baddeleyite (ZrO₂), La(Zr) center, charge +2, spin 3/2, about C1 symmetry, nucleus: Zr with 7 O at 2.03 to 2.33 Å, 9.43 Å from the atom with the most spin
functional: DD-PBE0 on HSE06 geometries
remark: a lower, rearranged state exists; the isotropic part is numerically unsure by about 3 MHz; the isotropic part lacks core polarization
isotropic hyperfine parameter a for zirconium-91: -2.74 MHz

IrO₂ [P4₂/mnm, #136], nitrogen trapped by the iridium vacancy, N next to 1 O, host O displaced off the lattice sites
functional: DFT-r2SCAN
remark: not checked against measurements
interstitial N–vacancy binding energy without zero-point correction (positive = attractive): 2.78 eV
interstitial N–vacancy binding energy including zero-point energy (positive = attractive): 2.76 eV

α-cristobalite SiO2(101) with 4.9 single silanols per nm², etch step (*O)2SiCl2 + HCl(g) → (*O)SiCl3 + *OH (HCl breaking the Si-O back bond; once the site has reacted with 1 HCl), 1.63 nm² cell
functional: rev-vdW-DF2//r²SCAN+rVV10
remark: r2SCAN+rVV10 missed its lab check on barriers
barrier height ΔE‡ above the adsorbed pre-reaction complex: 1.71 eV
transition-state energy relative to the separated reactants: 1.29 eV
Ea,rev: 0.64 eV

atom of ruthenium replacing aluminum at the coincidence interface joining the (111) face of Al₃Sc to the (0001) face of titanium, one solute atom per 0.87 nm², matched at 1:4 surface cells, rotated by 0°, Ti strained by -1.6% and -1.6%
functional: DFT-PBEsol
remark: not checked against measurements; an idealized interface, with no sites tried inside the Ti
minimum segregation energy over all sites, relative to a substitutional site in bulk Al₃Sc (negative if bound): 0.22 eV

bimolecular gas-phase exchange WO₂Cl₂ + SiH₂Cl₂ → WH(O)₂Cl + SiHCl₃
functional: transition-state theory with Eckart tunneling on r²SCAN-D4//ωB97X-D3(BJ)
remark: not checked against measurements
log10(k∞/cm³ molecule⁻¹ s⁻¹) at 100 °C: -29.2
log10(k∞/cm³ molecule⁻¹ s⁻¹) at 200 °C: -26.3
log10(k∞/cm³ molecule⁻¹ s⁻¹) at 300 °C: -24.3
log10(k∞/cm³ molecule⁻¹ s⁻¹) at 400 °C: -22.9

amorphous 2:1:3 indium-gallium-zinc oxide, 11 non-hydroxyl O atoms (those within 4 Å of the defect) at interstitial H (charge +1; as a hydroxyl; nearest metals In at 2.5 Å, Zn at 2.6 Å, In at 2.6 Å, Zn at 2.7 Å and Zn at 2.8 Å)
functional: DFT-r2SCAN
remark: not checked against measurements; a learned potential made the glass; without the cell's charged background, about 0.2 eV higher per unit of positive charge
initial-state ⟨EB(defect) − EB(no defect)⟩ for the O 1s level of the same atoms: 0.12 eV

near-interface O interstitial in the o-Hf₀.₅Zr₀.₅O₂(100)/a-Al₂O₃ stack, 4.1 Å into the amorphous Al2O3 from interface 1, bonded to 3 Al at charge 0, bonded to 3 Al at charge -2, Fermi level at the VBM of orthorhombic Hf0.5Zr0.5O2, against O2 molecules
functional: DFT-HSE06
remark: one site in one model; not checked against measurements
defect formation energy in charge state -2: 5.42 eV

the reaction CH3CH(CH3)OH* → CH3CH(CH3)O* + H* on Rh(111) precovered with 6.0 Cl per nm², 1.01 nm² cell
functional: harmonic transition-state theory on RPBE//rev-vdW-DF2
remark: any barrier to entering the layer is left out; may be too fast, as any rise to the separated fragments isn't counted
log10 γ (reaction probability per gas-phase collision with the surface, no blocking by the layer, 300 °C): -16.0